ThCuGe (P63/mmc) was studied in DFT (r2SCAN), where its mass density equals 9.77 g cm⁻³ and its cohesive energy Ec equals 5.25 eV/atom. Within DFT (r2SCAN), SiTcY (P4/nmm) (ISPIN = 1) is found to have a mass density of 6.23 g cm⁻³, a cohesive energy Ec of 5.63 eV/atom and a N(EF) of 0.977 per eV per atom. ordered K₀.₅Na₁.₅O (C2/m) was studied in DFT (r2SCAN), where its mass density equals 2.30 g cm⁻³ and its cohesive energy Ec equals 2.84 eV/atom. Within r2SCAN+rVV10, Te₅Y (Cmcm) is found to have a mass density of 5.60 g cm⁻³, a decomposition energy (negative if stable) of 102 meV per atom, a cohesive energy Ec of 3.43 eV/atom and a N(EF) of 0.28 per eV per atom. Ca₂ClFeO₃ (P4/nmm) was studied in r2SCAN+U+rVV10, where its mass density equals 3.67 g cm⁻³ and its decomposition energy (negative if stable) equals 1 meV per atom. NbRh (Pmma) was studied in r2SCAN+rVV10, where its mass density equals 10.43 g cm⁻³, its decomposition energy (negative if stable) equals 26 meV per atom, its cohesive energy Ec equals 6.72 eV/atom and its N(EF) equals 0.93 per eV per atom. Cu₂HfSi₂ (Immm) was studied in DFT (r2SCAN), where its mass density equals 8.55 g cm⁻³, its cohesive energy Ec equals 4.97 eV/atom and its N(EF) equals 0.236 per eV per atom. Within r2SCAN+rVV10, diyttrium trisulfide (R-3c) is found to have a mass density of 3.62 g cm⁻³, a decomposition energy (negative if stable) of 31 meV per atom and a cohesive energy Ec of 5.98 eV/atom. Experiment gives Y2S3 (P21/m) a cohesive energy of 5.91 eV per atom (heats of formation). Experiment gives Y2S3 (monoclinic, P21/m) a density of 3.87 g/cm³ (theoretical density).